Calculated properties

1. ZnIn2TeS3 in P2/m, at 600 K: r2SCAN+rVV10 lattice thermal conductivity (a) 2.4 W/(m K), lattice thermal conductivity (b) 2.9 W/(m K), lattice thermal conductivity (c) 0.81 W/(m K)